Simulation summary

ZrF4 (zirconium fluoride), neutral vacant F site (Va_F) in a sheet, 40-atom simulation cell / HSEsol / calculated widest gap near the Fermi level 7.524 eV / net spin moment of the cell 1 μB / largest spin moment on one atom 0.144 μB